single Hf vacancy in a freestanding 1T-HfS2 monolayer was studied in dielectric-dependent range-separated hybrid r²SCAN (remark: the same atoms are lower as another defect; such values missed their lab check), where its E(0/+2) - E_VBM equals 0.65 eV, its E_CBM - E(0/+2) equals 2.41 eV and its (+2/0) transition level referenced to vacuum equals -6.85 eV.
isolated H adatom on an unsupported GaS monolayer was studied in r²SCAN+rVV10 (remark: the same atoms are lower as another defect; one charge is never the lowest in HSE06 (negative U); such values missed their lab check), where its E(0/+1) - E_VBM equals 1.78 eV, its E_CBM - E(0/+1) equals 1.03 eV, its (+1/0) transition level referenced to vacuum equals -4.71 eV, its E(-1/0) - E_VBM equals 1.82 eV, its E_CBM - E(-1/0) equals 0.99 eV and its (0/-1) transition level referenced to vacuum equals -4.67 eV.
Within r²SCAN+rVV10 + spin-orbit coupling, H adatom on a freestanding h-BN monolayer (remark: such values missed their lab check) is found to have an E(0/+1) - E_VBM of 1.97 eV, a (+1/0) transition level referenced to vacuum of -4.07 eV, an E(-1/0) - E_VBM of 2.38 eV and a (0/-1) transition level referenced to vacuum of -3.66 eV.
Within DD-RSH-CAM, a nickel-for-silicon substitution (Ni_Si) in ordered Ge0.25Si0.75 [P-4m2] (ordered alloy, Wyckoff 1c, site NN: 4 Si, d_avg = 2.36 Å) (remark: less sure for a partly filled d or f shell; a charge may not be stable; this method missed its lab check) is found to have an E(-2/-1) - E_VBM of 0.86 eV and an E_CBM - E(-2/-1) of 0.03 eV.
A phosphorus-for-oxygen substitution (P_O) in polar orthorhombic ZrO2 (4a site, nearest neighbours 3 Zr + 1 O, d_avg = 2.23 Å) was studied in G0W0@r²SCAN + r²SCAN relaxation energies (remark: an unsure finite-size correction; the host's gap may be too narrow; not converged with the cell's size; not checked against measurements), where its E(+3/+5) - E_VBM equals 2.57 eV.
A gallium-for-zirconium substitution (Ga_Zr) in ordered Hf0.5Zr0.5O2 [P-1] (atomically ordered alloy) was studied in r²SCAN with HSE06 band edges (remark: a charge may not be stable; the carriers may be the host's own; the host's gap may be too narrow; the carriers probably lie mostly on the host's atoms; this method missed its lab check), where its E(-2/-1) - E_VBM equals 5.25 eV and its E_CBM - E(-2/-1) equals 0.12 eV.
Within HSE06, a titanium-for-zinc substitution (Ti_Zn) in sphalerite ZnSe (remark: less sure for a partly filled d or f shell; the host's gap may be too narrow; this method missed its lab check) is found to have an E(+1/+2) - E_VBM of 0.31 eV, an E_CBM - E(+1/+2) of 2.11 eV, an E(0/+1) - E_VBM of 1.38 eV and an E_CBM - E(0/+1) of 1.04 eV. In experiments on ZnSe (F-43m), the defect level above the valence band is 1.75 eV (for Ti, donor (0/+), substitutional on cation site).
Within DD-RSH-CAM, interstitial Cl in In4AsP3 [P-43m] (an ordered alloy) (remark: a lower state may be missing; this method missed its lab check) is found to have an E(-1/+1) - E_VBM of 0.93 eV and an E_CBM - E(-1/+1) of 0.25 eV.